DFT results

The initial uptake of bis(acetylacetonato)dioxomolybdenum after the inhibitor acetic acid (100 Pa; a full layer wherever it stays) on Mo(110) (bare) against a-Si3N4 terminated by NH2 at 4.3 per nm² and NH at 4.3 per nm² (precursor at 10 Pa) was studied in transition-state theory on r²SCAN+rVV10 (no better than guessing on published processes) (remark: this method missed its lab check on sticking probabilities; first steps on ideal surfaces, not a film's selectivity; one patch of a glass that a learned potential made; the slab has a lower form; this approach missed its lab check on selectivity; uptake on Si3N4 is rough), where its log10 of the ratio of the uptake rate on Mo(110) to that on Si3N4 at 150 °C equals 19.1.